DFT results

| Crystal | Method | Remark | Minimum energy thermochemically required for the reaction at 0 K [eV] |
|---|---|---|---|
| fragmentation of an isolated Nb(NH<sub>2</sub>)<sub>2</sub> molecule into Nb(NH<sub>2</sub>)⁻ and NH<sub>2</sub> upon electron attachment | ωB97M-V//ωB97X-D3(BJ) | not checked against measurements | 3.43 |